[PET-OMat-S (machine-learned potential)] Mo2SiGe3 (Pm, no. 6), +3% (001) biaxial strain: E(ε) − E(0) = 24.63 meV/atom, average in-plane normal stress (+ tensile, − compressive) = 8.043 GPa
[rigid-ion Morse (force field)] GeSi3O8 (Immm, no. 71), -0.75% (001) biaxial strain: E(ε) − E(0) = 2.076 meV/atom, average in-plane normal stress (+ tensile, − compressive) = -5.213 GPa